First-principles data

* AlPt2Mg (Fm-3m): r²SCAN ρ_calc 12.37 g cm⁻³, cohesive energy E_c 5.14 eV atom⁻¹, electronic density of states at the Fermi level N(E_F) 0.371 per eV per atom
* MnGdCe3Rb7S12 (C2): r2SCAN+rVV10 average volume per atom 28.2 A^3/atom
* Mo7Si15O48BP (P1): r2SCAN+U theoretical electronic band gap 1.37 eV
* SnIn3Cu2 (Fmm2): r²SCAN total magnetic moment per atom 0.00 μB/atom